First-principles data

NaSr2LaS4 in P2/m / LDA / conduction-band effective mass 0.46 m₀
Ge3 Si11 in R3m / r²SCAN / conduction-band effective mass 0.26 m₀
Au2 Lu1 O6 Sc1 in P2/m / rMS-RPBEl / conduction-band effective mass 3.28 m₀
Mg4 Se3 Te1 in R3m / r²SCAN / conduction-band effective mass 0.22 m₀
Bi3 S6 Sc1 in R-3 / LDA / conduction-band effective mass 0.41 m₀
FrKAg2Te2 in P-3m1 / r²SCAN / conduction-band effective mass 0.10 m₀
Ge1 Se2 Zn1 in R3m / r2SCAN+rVV10 (remark: doubtful) / conduction-band effective mass 0.28 m₀
Al6 As1 P5 in Pmm2 / LDA / conduction-band effective mass 0.31 m₀
Al1 O4 V1 in F-43m / EV93 / conduction-band effective mass 3.16 m₀
InC3O6H3 in R3m / LDA / conduction-band effective mass 0.58 m₀
La3 O8 Y1 in Cm / r²SCAN / conduction-band effective mass 0.72 m₀
Ag1 B1 Hg2 S4 in I-4 / mBJ / conduction-band effective mass 0.21 m₀
Al1 In2 N4 Sc1 in Cm / vdW-DF2 / conduction-band effective mass 0.20 m₀
Bi1 In1 S3 in Pnma / r2SCAN+D3(BJ)-ATM / conduction-band effective mass 0.39 m₀
Os1 P4 in C2221 / LDA / conduction-band effective mass 0.34 m₀
LaTlSe2 in R-3m / LDA (VWN) / conduction-band effective mass 1.14 m₀
LaBiIn2O6 in Imm2 / r²SCAN / conduction-band effective mass 0.88 m₀
SrZnO2 in R-3m / PBEsol+D3(BJ) / conduction-band effective mass 0.51 m₀
Ca3 S2 Te1 in P-3m1 / PBEsol+D3(BJ) / conduction-band effective mass 0.36 m₀
CdZn3Se3Te in Pmm2 / r2SCAN-L / conduction-band effective mass 0.11 m₀
Ag2 Se3 Si1 in P21/c / r²SCAN / conduction-band effective mass 0.17 m₀
Al2 Ge1 Si1 Te6 in Cm / TASK / conduction-band effective mass 0.52 m₀
As1 B1 Ga1 N1 in P-6m2 / LDA (remark: doubtful: the gap is so narrow that the bands may be inverted) / conduction-band effective mass 0.10 m₀
Mg3 S1 Te3 Zn1 in R3m / GGA-PBEsol / conduction-band effective mass 0.18 m₀